compound & symmetry & system & method & result \\
\hline
Na3Sr3AsSb2 & P-62m & at 4.5 GPa & WC & volume 26.7 Å³ per atom \\
Sb$_2$Ga$_2$S$_5$Se & C2 & - & PBEsol & computed smallest direct gap 1.319 eV \\
Y$_2$Cl$_2$IBr$_3$ & P1 & - & rVV10 & shear modulus (Hill average) 5.45 GPa; Young's modulus (Hill average) 14.16 GPa; highest zone-centre vibration of the computed cell 251.9 cm⁻¹; energy of mixing from YClBr2 and YClI2 in the C2/m structure 2.705 meV/atom; Poisson's ratio (Hill average) 0.298 \\
Heusler TiCo$_2$Sn & - & - & BLYP & lowest optical phonon at the zone centre (negative if imaginary) 175.4 cm⁻¹ \\